First-principles data

H2O on Ge(100)-(2×1) with each dimer atom capped by a single H, intact molecule, surface coverage 0.78 nm^-2
functional: r2SCAN+rVV10
shortest nonbonded distance from adsorbate O to surface Ge: 3.30 Å
largest change in O-H bond length on adsorption: 0.003 Å